DFT results

| compound | method | remark | energy of a form that breaks surface bonds, relative to the lowest intact form [eV] |
|---|---|---|---|
| a 3-atom Cu cluster on Si(111), with one CH3 on each top Si atom | r2SCAN+rVV10 | this method missed its lab check; reactions weren't searched for, so a lower one may exist | -0.18 |
| Re_2 cluster supported on a MoTe2 monolayer | r2SCAN+rVV10 | this method missed its lab check; reactions weren't searched for, so a lower one may exist | -5.95 |
| Ir_5 on α-cristobalite SiO2(101) with 4.9 F/nm² | r2SCAN+rVV10 | this method missed its lab check; reactions weren't searched for, so a lower one may exist | -0.56 |